Calculated properties

Formula	Case	Theory	Remark	Stable charge with the Fermi level at the VBM of monolayer MoS2 [e]	Stable charge with the Fermi level at the CBM of monolayer MoS2 [e]
•O=Hf2 center near the interface of a-HfO2 with single-layer MoS2	depth in a-HfO2 = 1.2 Å, relative to interface 1	HSE06+D3(BJ)	one site in one model; shallow levels aren't counted	0.00	-1
S on O's site near the interface of amorphous Al2O3 on monolayer MoS2	within a-Al2O3, 1.0 Å beyond interface 1, first shell of 3 Al	TASK	one site in one model; shallow levels aren't counted; includes a wider rearrangement of the stack	2	0.00